First-principles data

r²SCAN with HSE06's opening predicts that amorphous SiO2/largely crystalline HfO2 with an oxide layer of 75% Sr and 25% Mg (remark: a learned potential made the glass) has a calculated slab bandgap of 4.797 eV.
HSE06 + spin-orbit coupling gives the interface of In0.8125Al0.1875As0.6875P0.3125 with InAs, pseudomorphic on InAs(001) a conduction-band offset (second layer minus the first layer) of -0.377 eV, a valence-band offset (first layer minus the second layer) of -0.100 eV, a calculated bandgap of the first layer of 0.777 eV and a calculated bandgap of the second layer of 0.300 eV.